First-principles data

[LDA] monoclinic Se₄SnV in C2/m, sheet, 1 monolayer (remark: doubtful: it includes the strain energy of another functional's geometry): formation energy = -0.4 eV per atom
[r2SCAN] orthorhombic O₃SiZn in Imm2, N(O) (site 4 of 4), 5.56% N-doped: lattice constant a = 2.753 Å, lattice constant b = 10.85 Å, lattice constant c = 5.871 Å, mean distance from the doped site to its 3 nearest neighbours = 1.807 Å, change in volume per atom = 0.713 %
[PBE] sinoite (N₂OSi₂), Sb(Si), 1 out of 12: net spin moment of the cell = 1 μB, largest spin moment on one atom = 0.493 μB
[HSE06@PBE] orthorhombic C₆LiNa₅ in Imm2, (010)-oriented surface, slab thickness = 12.1 Å: electron affinity = 1.0 eV
[revPBE] Se₂Ta, Bi(Se) in a sheet, 1 out of 24 (remark: doubtful): work function = 5.2 eV
[PET-OMat-S (machine-learned potential)] CuAl2-type NiTa₂, (101)-oriented surface, slab thickness = 9.6 Å: surface energy = 2.6 J/m²
[PBEsol] Bi2Se3 in Pnma, (100) surface, 17.5 Å film: surface energy = 0.1 J/m²
[PBEsol] trigonal ordered Cd₀.₅Hg₀.₅S₀.₅Se₀.₅ in P3m1: formation energy = -0.4 eV per atom